We ran DFT-PBEsol on the band of the Si-O stretch of OH bonded to Hf and Si (one mode per cell) at the reacting site after the step O-Hf(OMe)3* + H2S → O-Hf(OMe)2(SH)* + MeOH (earlier: Hf(OMe)4 monomer binds at O-H and loses OMe as MeOH) on hydroxylated α-cristobalite SiO$_{2}$(101) (single silanols, 4.9 OH/nm²) (supercell cross-section 1.6 nm²) (remark: not checked against measurements; the product may have lower forms; less sure, as it couples to atoms that were held; rough, from few k-points) and found that its sum of the two in-plane components of the infrared intensity per cell is 480 km/mol.